With harmonic transition-state theory on r²SCAN+rVV10//rev-vdW-DF2, we obtain for the reaction Rh(C2H4)2(Cp)* → Rh(C2H4)2* + (Cp)* on Rh(111) precovered with 5.1 H per nm² (1.57 nm² cell) (remark: the same calculation in rev-vdW-DF2 missed its lab check on clean surfaces' barriers; the path may rise further; only an estimate, as no saddle converged; the slab's lower magnetic state isn't used; may be too fast, as any rise to the separated fragments isn't counted) a log10 of the forward rate constant in s⁻¹ (200 °C) of 5.5, a log10 of the forward rate constant in s⁻¹ (300 °C) of 6.8 and a log10 of the forward rate constant in s⁻¹ (400 °C) of 7.6.
With harmonic transition-state theory on r²SCAN+rVV10//rev-vdW-DF2, we obtain for the reaction Ru(cyclo[C(CH2CH2)CHCHCHCH])(dmpd)* → Ru(dmpd)* + cyclo[C(CH2CH2)CHCHCHCH]* on Ru(10-11) (dmpd: 2,4-dimethylpentadienyl) (remark: the same calculation in rev-vdW-DF2 missed its lab check on barriers; an adsorbate's ring lies on the surface, and has nearly left its metal) a log10 of the forward rate constant in s⁻¹ (200 °C) of 10.0, a log10 of the forward rate constant in s⁻¹ (300 °C) of 10.5 and a log10 of the forward rate constant in s⁻¹ (400 °C) of 10.9.